Simulation summary

compound  space group  case  theory  result
AsS  Cmc21  at 4.5 GPa  rSCAN  density of states N(E) averaged over approximately E_F ± 0.4 eV 0.326 states/eV per atom
Cu2CdSiSe4  No. 121  -  PET-MAD-S 1.6+D3(BJ) (machine-learned potential)  volume 22.0 Å³ per atom
Ti3SiB  No. 63  at 6 GPa  LDA  density of states N(E) averaged over approximately E_F ± 0.2 eV 0.720 states/eV per atom
La5Ag4Cd  P4/mmm  -  r2SCAN  lattice parameter along the a axis 3.825 Å; lattice parameter c 19.32 Å; mass per unit volume 7.278 g/cm3; mean nearest-neighbour distance 3.311 Å; min. Ag–1NN distance 3.299 Å; maximum distance from Ag to its first-shell neighbors 3.321 Å
B4NP2As  No. 25  at 1 GPa  r2SCAN+D3(BJ)  volume 14.3 Å³ per atom
BaPdRhGe2  No. 22  at 1 GPa  r2SCAN  lattice parameter along the a axis 6.268 Å; lattice constant b 11.79 Å; lattice parameter c 17.56 Å; mass per unit volume 7.554 g/cm3; mean nearest-neighbour distance 2.637 Å; min. Pd–1NN distance 2.473 Å
FeSnNi6  No. 123  -  PBEsol  formation energy from the elements -0.14 eV per atom
Fr5BrClI3  No. 2  P1 order with 42% unlike pairs  PBEsol  energy relative to the Cm ordering with 37% unlike pairs 0.963 meV/atom